Calculated properties

H adatom on a freestanding GaTe monolayer by HSE06 (remark: the same atoms are lower as another defect; such sites, shapes and spins missed their lab check) -> perpendicular height of the H atom above the sheet's outermost atomic plane for q = 0 1.16 Å, Bader partial charge on the H atom, cell charge 0 -0.21 e, overall spin moment when the charge is -1 0.0 μ_B, H–Te bond length to the nearest neighbor (q = -1) 1.80 Å, perpendicular height of the H atom above the sheet's outermost atomic plane for q = -1 1.05 Å, Bader partial charge on the H atom, cell charge -1 -0.30 e